DFT results

Q: What does HISS give for N on O's site with added H near the interface of amorphous Al2O3 on β-Ga2O3(-201) (β-Ga₂O₃, 1.1 Å from interface 1) (remark: one site in one model; a metastable level in HSE06; the passivant doesn't stay bonded at the defect; includes a wider rearrangement of the stack; its depth differs with its charge; the same calculation in HSE06 missed its lab check)?
A: The transition level above valence band of β-Ga2O3 (+2/+1) is 2.83 eV.